DFT results

r²SCAN+rVV10 predicts that a shorted capacitor with a tetragonal BaTiO<sub>3</sub> (001) ferroelectric layer (P4mm) on SrRuO<sub>3</sub>(001) with SrO termination and under Ir(001) (17 cation planes thick, ending in TiO2, cubic perovskite SrRuO3 and fcc Ir strained to fit the film, abrupt single-domain model, polarized away from the top interface, reached by spontaneous reversal from the opposite polarity, planes counted from the interface that the polarization points away from) (remark: not checked against measurements) has a N(E<sub>F</sub>) in cation plane 7 of 4.4e-05 per eV per cation, a N(E<sub>F</sub>) in cation plane 8 of 5.3e-07 per eV per cation, a N(E<sub>F</sub>) in cation plane 9 of 5.7e-06 per eV per cation, a N(E<sub>F</sub>) in cation plane 10 of 1.2e-07 per eV per cation, a N(E<sub>F</sub>) in cation plane 11 of 1.7e-05 per eV per cation and a N(E<sub>F</sub>) in cation plane 12 of 1.1e-06 per eV per cation.
r²SCAN+rVV10 predicts that a shorted capacitor of wurtzite Al0.67Sc0.33N (0001) on Mo(110) and under Ti-ended TiN(111) (8 cation planes thick, ordered alloy with zigzag chains of the rarer cation, bcc Mo and rock-salt TiN strained to fit the film, abrupt single-domain model, polarized toward the top interface, planes counted from the interface that the polarization points away from) (remark: not checked against measurements; the top electrode is strained by up to 5.6%) has a N(E<sub>F</sub>) in cation plane 7 of 0.0072 per eV per cation and a N(E<sub>F</sub>) in cation plane 8 of 0.025 per eV per cation.
r²SCAN+rVV10 predicts that the short-circuited TiN(111)/Pca2_1-HfO<sub>2</sub>(001)/TiN(111) heterostructure with each electrode terminated by its Ti plane (8 cation planes thick, rock-salt TiN strained to fit the film, abrupt single-domain model, polarization counted from cubic fluorite, with 1/2 O added and 1/2 H added for each outermost cation at its top interface, polarized toward the top interface, planes counted from the interface that the polarization points away from) (remark: not checked against measurements) has a N(E<sub>F</sub>) in cation plane 7 of 0.010 per eV per cation and a N(E<sub>F</sub>) in cation plane 8 of 0.086 per eV per cation.
r²SCAN+rVV10 predicts that a short-circuited Nb(110)/Hf<sub>0.5</sub>Zr<sub>0.5</sub>O<sub>2</sub>(001)/Nb(110) capacitor with a polar Pca2_1 film (8 cation planes thick, ordered alloy, bcc Nb strained to fit the film, abrupt single-domain model, polarization counted from cubic fluorite, polarized from bottom to top, with one O moved from the film's outermost layer into the electrode at the bottom interface, one per 79 Å², neutral cell, planes counted from the interface that the polarization points away from) (remark: not checked against measurements) has a N(E<sub>F</sub>) in cation plane 7 of 0.017 per eV per cation and a N(E<sub>F</sub>) in cation plane 8 of 0.24 per eV per cation.